First-principles data

* amorphous phosphosilicate with a 1:8 phosphorus-to-silicon atom ratio (represented by Si32P4O74), reaction P-O + CH3OH → P-OCH3 + H-O of one molecule with one P-O bond, one 1.58 Å bond taken as typical, in a 132° P–O–P linkage with 4 O on the attacked P and 2 P on the leaving-group O, once the product has formed: r2SCAN+rVV10 (remark: the glass is a bond-switching model) Bader charge on the attacked P atom 3.79 e, Bader charge on the leaving O atom -1.47 e, Bader effective charge of the O atom originating from the molecule -1.36 e, net Bader charge on the transferring H 0.70 e